{"compound": "RuSi2", "space_group": "Fm-3m, cubic", "system": "using the CoSi2 cell parameters", "method": "optB88-vdW", "remark": "without LO-TO splitting", "highest zone-center phonon frequency [cm-1]": 370}
{"compound": "ordered In0.75Ga0.25Te0.25Se0.75", "space_group": "P3m1, trigonal", "method": "PBE+D3(BJ)", "lattice constant a [Å]": 4.037, "lattice constant c [Å]": 16.77, "density [g/cm³]": 5.463, "mean distance to the nearest neighbour [Å]": 2.650, "shortest distance from Te to its first shell of neighbours [Å]": 2.799, "longest distance from Te to its first shell of neighbours [Å]": 2.799}